Computed values

At the level of a mean-field microkinetic model on r²SCAN+rVV10//rev-vdW-DF2 (worse than guessing on published processes), thermal ALD of HfSi on Si-terminated HfSi(210) (axes b < c < a) from Hf(CH3O)(MeCp)2(CH3), then SiH3N(CH3)2 (doses: 10 Pa for 2 s then 100 Pa for 10 s, with 5 s purges) (remark: this model missed its lab check; the model has no sink for the precursor's carbon, so any that stays limits growth; no growth of HfSi, with solid SiC favoured; that may be false, as this functional puts deposition too far uphill) shows a net Hf loading per cycle at T = 400 °C of 0.00 atoms/nm² and a net Si loading per cycle at T = 400 °C of 0.00 atoms/nm².